DFT results

1. güggenite (MgCu2O3), O-site N (NO) (5-fold site), 8.33% N substitution: DFT-PBEsol lattice parameter a 4.017 Å, lattice parameter b 9.277 Å, c lattice constant 3.183 Å, average nearest-neighbor distance at the 5-coordinate dopant site 2.049 Å, ΔV_atom/V_atom -0.793 %
2. Ba2AgZn3Sb4 (C222), Sb-site Pb (PbSb) (site 1 of 3), 1/12 substitution: DFT (r2SCAN) lattice parameter a 7.120 Å, lattice parameter b 7.122 Å, c lattice constant 10.56 Å, average nearest-neighbor distance at the 4-coordinate dopant site 2.858 Å, ΔV_atom/V_atom 0.393 %
3. Hf3IrAu2Al3 (P-62m): DFT (r2SCAN) lattice parameter a 6.708 Å, c lattice constant 4.100 Å, ρ 12.50 g/cm3, average distance from each atom to its closest neighbor 2.652 Å, shortest nearest-neighbor distance 2.604 Å
4. reidite (ZrSiO4) (I41/a), Cr substituting for Si, 1 in 8: DFT (r2SCAN) lattice parameter a 4.759 Å, c lattice constant 10.53 Å, average nearest-neighbor distance at the 4-coordinate dopant site 1.773 Å, ΔV_atom/V_atom 0.844 %
5. BaZnAl3 (I-4m2): DFT (r2SCAN) lattice parameter a 4.523 Å, c lattice constant 11.31 Å, ρ 4.072 g/cm3, average distance from each atom to its closest neighbor 2.849 Å, shortest nearest-neighbor distance 2.691 Å
6. TaNb4Se2S2 (C2/m): DFT (r2SCAN) lattice parameter a 13.73 Å, lattice parameter b 3.379 Å, c lattice constant 9.566 Å
7. Pb2SSe (Pm), S-site Br (BrS) (site 2 of 3), 1/6 substitution: DFT-PBEsol lattice parameter a 6.051 Å, lattice parameter b 6.032 Å, c lattice constant 9.487 Å, average nearest-neighbor distance at the 6-coordinate dopant site 3.188 Å, ΔV_atom/V_atom 1.788 %
8. LiSbS (P21/m), S-site Bi (BiS), 1/8 substitution: DFT (r2SCAN) lattice parameter a 4.594 Å, lattice parameter b 4.389 Å, c lattice constant 7.281 Å, average nearest-neighbor distance at the 5-coordinate dopant site 2.857 Å, ΔV_atom/V_atom 4.159 %
9. PtTe2 (P-3m1): DFT-PBEsol lattice parameter a 4.045 Å, c lattice constant 5.149 Å; vs observed: a = 4.026, c = 5.221 Å (Cd(OH)2 type, 293 K, X-ray powder diffraction)
10. La10Ge3As3 (P-62m), Ge-site Si (SiGe), 1/6 substitution: DFT (r2SCAN) lattice parameter a 9.086 Å, c lattice constant 6.638 Å, average nearest-neighbor distance at the 9-coordinate dopant site 3.290 Å, ΔV_atom/V_atom -0.141 %
11. Ru2Rh2NiAl5, (110) surface slab, approximately 8 Å thick: DFT-PBEsol lattice parameter a 4.202 Å, lattice parameter b 14.59 Å, average distance from each atom to its closest neighbor 2.505 Å, thickness t measured between outermost atomic centres 6.344 Å
12. Ca4Au2Ge (R-3m): DFT (r2SCAN) lattice parameter a 5.067 Å, c lattice constant 25.14 Å, ρ 5.585 g/cm3, average distance from each atom to its closest neighbor 3.082 Å, shortest nearest-neighbor distance 3.067 Å